Co3Pd2Ni3 (R3m) / N12 / magnetization M: 0.90 μB/atom
gadolinium chromate(V) (GdCrO4), film, in (110) orientation,, about 10 Å thick / r²SCAN / magnetization M: 1.33 μB/atom
Co2PtNi2, film, in (001) orientation,, about 8 Å thick ({110} on the underlying tetragonal axes), with Mn for the outermost Co / r²SCAN / magnetization M: 1.59 μB/atom
tetragonal Rh3CoAl4 (P4/mmm, tetragonal) / SCAN / magnetization M: 0.07 μB/atom
Ni8Cu (I4/mmm), (110) surface, 20.8 Å film / r²SCAN / magnetization M: 0.63 μB/atom
Mn2Ga2Si, film, in (0001) orientation,, about 10 Å thick (on the ordered crystal's own axes), with Al for the outermost Ga / SOGGA / magnetization M: 0.71 μB/atom
orthorhombic plutonium triiodide (PuI3) (Cmcm, orthorhombic) / rVV10 / magnetization M: 1.25 μB/atom
monoclinic Mn2Pd3Au6 (C2/m, monoclinic), (001) face, 9.8 Å film / WC / magnetization M: 0.85 μB/atom